Simulation summary

Compound & Space group & Case & Theory & Remark & Result \\
\hline
Ta₆W₅Al & C2/m & Cr_W (site 3 of 3), sublattice concentration 1/10 & HISS & - & average DOS within approximately ±0.4 eV of the Fermi level 0.586 states/eV per atom \\
Ti₃Pd₂ & P4/mmm & - & HSEsol & - & average DOS within approximately ±0.2 eV of the Fermi level 0.678 states/eV per atom; degree of spin polarisation around E_F 0.11 %; maximum site-projected spin moment 0.921 Bohr magnetons \\
Pd₁₅CuIn₄ & P4/mmm & Nᵢ⁰, simulation box of 40 atoms & r2SCAN & - & maximum displacement of a host atom from its unrelaxed position 0.204 Å \\
La₂Pt₃Zn₂ & P2₁/m & - & r2SCAN+D3(BJ)-ATM & - & average DOS within approximately ±0.4 eV of the Fermi level 0.491 states/eV per atom \\
cubic Nb₃Sn & - & La_Nb, sublattice concentration 1/24 & rMS-RPBEl & doubtful: it includes the strain energy of another functional's geometry & substitution energy E_sub 1.90 eV \\
Fe₅Ir (010) & Cmmm & 17.3 Å thick film & HSE06 & - & average DOS within approximately ±0.2 eV of the Fermi level 0.313 states/eV per atom; degree of spin polarisation around E_F -12.22 %; maximum site-projected spin moment 3.465 Bohr magnetons \\
Cr3Co & - & (001) film, about 8 Å thick ({110} on the underlying cubic axes) & r2SCAN & doubtful & average DOS within approximately ±0.2 eV of the Fermi level 0.898 states/eV per atom; degree of spin polarisation around E_F 41.21 %; maximum site-projected spin moment 2.776 Bohr magnetons \\
Zr2TiGeO8 & C222 & neutral Zr vacancy, 48-atom cell, from the pure elements & PBEsol & - & defect formation energy 15.71 eV \\